First-principles data

[r²SCAN] Mg₃Co₃Si₈ in F4̄3m: field gradient Vzz (Co) = 2.38 ×10²¹ V/m², field gradient's asymmetry (Co) = 0.02, quadrupole coupling size (Co) = 24.2 MHz, highest NQR line (Co) = 5.19 MHz
[r2SCAN+U] Ba₂Co₂AlF₁₁ in P3₂: mean Bader charge (Ba) = 1.77 e, mean Bader charge (Co) = 1.53 e, mean Bader charge (Al) = 2.63 e, mean Bader charge (F) = -0.84 e
[r²SCAN] ZrBeSi in P6₃/mmc: resistivity times mean free path along worst axis = 43.9 ×10⁻¹⁶ Ω m²
[r²SCAN] Ba₂LaPt in P4/nmm: electrons outside the atoms per formula unit = 0.05
[r²SCAN] ScNiZn2 in Cmcm: nearest neighbours (Ni–Zn) = 2.44 Å, nearest neighbours (Sc–Ni) = 2.53 Å
[r²SCAN] Na₆Au₂Ga in R3̄m: electrons per atom (filled shells, Au 5d) = 9.8, band centre from the Fermi level (filled shells, Au 5d) = -4.40 eV, electrons per atom (filled shells, Ga 4s) = 1.6, band centre from the Fermi level (filled shells, Ga 4s) = -5.97 eV, electrons per atom (filled shells, Ga 4p) = 2.7, band centre from the Fermi level (filled shells, Ga 4p) = -1.97 eV
[r²SCAN] calcium metasilicate (CaSiO₃) in Imma: electron density of states mass = 0.43 m_e, effective density of conduction states at 300 K = 7.1e+18 per cm³, distance to the next conduction band = 0.82 eV, hole mass = 1.3 m_e, hole density of states mass = 2.3 m_e, effective density of valence states at 300 K = 8.9e+19 per cm³
[r²SCAN] ZrNi₄Rh in F4̄3m: absorption of a small sphere in water (400 to 700 nm) = 13 μm²/μm³, absorption of a small sphere in water (700 to 1350 nm) = 3.7 μm²/μm³
[r²SCAN] ZrTiN in Pmmn: elastic constant (C44) = 76.0 GPa, elastic constant (C55) = 81.6 GPa, elastic constant (C66) = 111 GPa
[r²SCAN] La₂Cu₅Al₅ in Pmmm: mean Bader basin volume (La) = 21.6 Å³, mean Bader basin volume (Cu) = 18.4 Å³, mean Bader basin volume (Al) = 14.4 Å³
[HSE] EuI2 in P21/c: calculated band gap = 3.47 eV
[r²SCAN] SrZnO2 in R-3m: bulk over shear modulus = 4.74, longitudinal sound speed = 4.52 km/s, transverse sound speed = 1.84 km/s, mean sound speed = 2.08 km/s, Debye temperature = 233 K, minimum lattice thermal conductivity = 0.65 W/(m K)
[r2SCAN+U+rVV10] CoMoTeO₆ in P2₁2₁2: bulk over shear modulus = 2.00, longitudinal sound speed = 4.67 km/s, transverse sound speed = 2.56 km/s, mean sound speed = 2.85 km/s, Debye temperature = 363 K, minimum lattice thermal conductivity = 0.99 W/(m K)
[r²SCAN] SrZn₃Ge₂ in C2/m: formation energy = -0.29 eV/atom
[r2SCAN+rVV10] Ba2CuUS5 in Cmc21: volume = 25.4 Å³/atom
[r2SCAN+U+rVV10] K₄NiBr₆ in R3̄c: net magnetic moment = 0.18 μB/atom
[r²SCAN] MgRhSn₂ in Cmcm: mean interband ε2 from 800 to 2500 nm = 24
[r2SCAN+U] Mg₃MnO₄ in I4/mmm: elastic constant (C11) = 279 GPa, elastic constant (C12) = 105 GPa, elastic constant (C13) = 104 GPa, elastic constant (C33) = 281 GPa, elastic constant (C44) = 130 GPa, elastic constant (C66) = 130 GPa
[r²SCAN] BaAu₂AlGe in P4/nmm: states at the Fermi level = 0.44 per eV per atom
[HSE] CsBeH3 in C2/m: calculated band gap = 5.20 eV
[r²SCAN] Y₅RuCu₄ in P4/mmm: states at the Fermi level = 0.60 per eV per atom
[r²SCAN] Y₄NiPt₃ in Pmm2: colour CIELAB (L*) = 74, colour CIELAB (a*) = 2, colour CIELAB (b*) = -4, colour CIELAB (C*) = 4
[r2SCAN+U+rVV10] NH₄Fe₃(SO₄)₂(OH)₆ in C2: formation energy = -1.32 eV/atom
[r²SCAN] Cr₉Ru₄ in R3̄m: largest spin moment within a sphere = 2.15 μB